Q: What does r2SCAN give for the (112̄0) surface plane of Ga₅P₄As (R3m, rhombohedral) (film 7.8 angstroms in thickness)?
A: The VBM depth below vacuum is 5.5 eV.